When an O vacancy near the interface of SiO2 on Si3N4 (0.4 Å from interface 2 in a-Si3N4, coordinated by 2 Si) is calculated with TASK (remark: one site in one model; the glass itself may hold the carrier; the same calculation in HSE06 missed its lab check), the thermodynamic charge-state transition energy (+2/0) measured from the valence band top of amorphous Si3N4 is 0.00 eV.